First-principles data

Calculations on triclinic LiNb2O5 (P-1, triclinic) with r2SCAN (remark: the magnetic order is undecided) yield a total magnetic moment per atom of 0.12 μB per atom.